YWO4 in Cmmm, -1% biaxial strain in the (001) plane by LAK => density of states N(E) averaged over approximately EF ± 0.2 eV 0.405 states/eV per atom
TaSi in Pnma, No. 62 by r²SCAN => density of states N(E) averaged over approximately EF ± 0.2 eV 0.466 states/eV per atom